[Boltzmann equation in PET-MAD, on a structure that the potential relaxed and DFT didn't] Ga2ZnSiSb4 (space group No. 82), temperature: 300: mean lattice thermal conductivity κL at 300 K (BTE, machine learning potential) = 28.77 W/m-K, κL along the highest-κL direction (BTE, MLIP, 300 K) = 29.83 W/m-K, κL along the lowest-κ direction at 300 K (MLIP, BTE) = 26.66 W/m-K, max-to-min anisotropy ratio of the phonon thermal conductivity at 300 K from BTE calculations with a machine-learned force field = 1.12, isotropic average of κl at 300 K in the absence of isotopic disorder (MLFF-based Boltzmann transport calculation) = 29.35 W/m-K, mode-averaged relative phonon linewidth ⟨Γ/ω⟩ (MLFF + BTE, 300 K) = 0.56 %
[r²SCAN] PbBi6O12 (space group P-1): largest principal value of the r2SCAN BTE lattice thermal conductivity tensor at 300 K = 1.37 W/m-K
[strained cells' levels (r2SCAN, without spin-orbit coupling)] Bi4Au3Y3 (space group No. 220), temperature: 300, bands: hse06, carriers: holes, doping: 19: valence-band deformation potential = 0.7 eV
[r2SCAN+rVV10] Bi6SnPbLiNa (space group No. 156): shear modulus μ = 14 GPa, Young's modulus = 35 GPa